First-principles data

According to r²SCAN on r²SCAN+rVV10 geometries, a Ti atom (in ClHOTi; bonded to O and Cl, and to 2 O of the surface) of the adsorbed product of the step (O)2TiCl2* + H2O → (O)2TiCl(OH)* + HCl (earlier: TiCl4 binds at O-H and loses Cl as HCl, then the grafted group loses Cl as HCl to another O-H) on hydroxylated anatase TiO₂(001) surface (4.7 terminal OH/nm²) (surface concentration Γ = 0.78 nm⁻²) (remark: the real surface's full reconstruction is left out; the product may have lower forms) has a Bader charge on Ti in the ground state of 2.20 e, a QTAIM charge of Ti in the presence of the core hole, including the hole's charge of 2.00 e and a core-hole-induced increase in the adsorbate's Bader electron count (overestimates CT) of 0.69.
According to r²SCAN on r²SCAN+rVV10 geometries, a surface Ti atom (bonded to H and 9 Ti, and to 2 O and C of the adsorbate; 0.5 Å above the adsorbate-free surface's top heavy atom) beside reacted acetylacetone (enol) (split into C5H7O (on Ti), O (on Ti) and H (on Ti)) on clean (0001) surface of titanium (surface concentration Γ = 0.84 nm⁻²) (remark: other products may be lower) has a Bader charge on Ti in the ground state of 1.20 e and a QTAIM charge of Ti in the presence of the core hole, including the hole's charge of 0.71 e.